First-principles data

GGA-PBEsol predicts that Na2CoGaO4 (C2/m) has an a-axis lattice constant of 10.61 Å, a unit-cell edge length b of 2.939 Å, a unit-cell edge length c of 5.080 Å, a calculated density of 5.066 g cm⁻³, an average nearest-neighbour interatomic distance of 2.044 Å and a conventional-cell β of 99.01 deg.